Computed values

We ran r²SCAN-D4//rev-vdW-DF2 on solid Au(C9H18N2)(hmds) (C9H18N2 has SMILES CC(C)N1[C-]=[N+](C(C)C)CC1) (molecular crystal, sp. gr. C2/c, Z(primitive) = 2) (remark: the same calculation in rev-vdW-DF2 missed its lab check on differences between like compounds) and found that its latent heat of sublimation at 298 K is 130.6 kJ mol⁻¹.
When the sublimation Mg2(thd)2(dmamp)2(s) → Mg2(thd)2(dmamp)2(g) (P-1 molecular crystal with 1 formula unit in the primitive unit cell) is calculated with r²SCAN+rVV10//rev-vdW-DF2 (remark: the same calculation in rev-vdW-DF2 missed its lab check on differences between like compounds), the latent heat of sublimation at 298 K is 174.6 kJ mol⁻¹.
We ran r²SCAN-D4//rev-vdW-DF2 on solid Ga(hfac)(Me)2 (molecular crystal, space group I41/a, 8 formula units per primitive cell, hypothetical packing copied from the In analogue, an ordered model of a disordered crystal) (remark: the same calculation in rev-vdW-DF2 missed its lab check on differences between like compounds) and found that its latent heat of sublimation at 298 K is 65.0 kJ mol⁻¹.
We ran PBE0-D4//rev-vdW-DF2 on solid C10H24Cl2GeN6 (SMILES CN(C)C(=[N][Ge]([Cl])([Cl])[N]=C(N(C)C)N(C)C)N(C)C) (molecular crystal, sp. gr. P21/c, Z(primitive) = 4) (remark: the same calculation in rev-vdW-DF2 missed its lab check on differences between like compounds) and found that its latent heat of sublimation at 298 K is 118.9 kJ mol⁻¹.
We ran PBE0-D4//rev-vdW-DF2 on the sublimation In2(mmp)2(Me)4(s) → In2(mmp)2(Me)4(g) (molecular crystal, space group P21/c, 2 formula units per primitive cell) (remark: the same calculation in rev-vdW-DF2 missed its lab check on differences between like compounds) and found that its latent heat of sublimation at 298 K is 102.0 kJ mol⁻¹.